Simulation summary

compound & symmetry & case & theory & result \\
\hline
Al$_2$BaInMg(013) surface & Imm2, #44 & Al-terminated, with In beneath and, on the other side, Mg-terminated, with Al beneath & r2SCAN & average surface formation energy 0.77 J m⁻²; isotropic part of the mean tensile surface stress 0.5 N/m \\
chalcopyrite AgInSe$_2$(102) surface & I$\bar{4}$2d, #122 & AgInSe$_2$-terminated, with AgInSe$_2$ beneath, from the bulk band edges & r²SCAN+rVV10 & electron affinity 5.25 eV \\